{"compound": "Y2GeSiO7", "space_group": "Cm", "system": "neutral antisite silicon on the germanium sublattice (Si_Ge), 55-atom cell, chemical potentials of the pure elements", "method": "GGA-PBEsol", "E_form [eV]": -3.5}
{"compound": "SnMg2S3", "space_group": "Immm", "system": "neutral sulfur vacancy (V_S) (site 1 of 2), 30-atom cell, chemical potentials of the pure elements", "method": "GGA-PBEsol", "E_form [eV]": 2.9}